Calculated properties

| Formula | Symmetry | Case | Theory | Remark | Result |
|---|---|---|---|---|---|
| ZrSiO4 | I41/amd | La on Zr's site next to interstitial H, charge 0, C1 symmetry, local vibrational mode: the 2nd highest of 4, a bend or wag of H across its bond to O | HSE06 at r2SCAN's lattice | - | harmonic frequency calculated in the 96-atom host supercell with one k-point 1268 cm⁻¹ |
| Q³ α-cristobalite SiO2(101) surface (4.9 SiOH nm⁻²) | - | band of the O-H stretch of hydrogen-bonded OH bonded to Hf and Si (one mode per cell) at the reacting site before the step O-HfCl3* + iPrOH → O-HfCl2(OiPr)* + HCl (earlier: HfCl4 binds at O-H and loses Cl as HCl), simulation cell of 1.6 nm² | PBEsol | such values missed their lab check in r2SCAN+rVV10 | harmonic vibrational wavenumber ν̃ 3267 cm⁻¹ |